Simulation summary

a mean-field microkinetic model on rev-vdW-DF2 (worse than guessing on published processes) predicts that thermal HfSi ALD on Si-terminated HfSi(210) (b < c < a) using a HfF4/Si3H8 pulse sequence (doses: 10 Pa for 2 s then 100 Pa for 10 s, with 5 s purges) (remark: this model missed its lab check; some by-products' volatility is assumed; no growth of HfSi; that may be false, as this functional puts deposition too far uphill) has a net per-cycle Hf growth at 300 °C of 0.00 atoms/nm², a net per-cycle Si growth at 300 °C of 0.00 atoms/nm², a net per-cycle Hf growth at 400 °C of 0.020 atoms/nm² and a net per-cycle Si growth at 400 °C of 0.040 atoms/nm².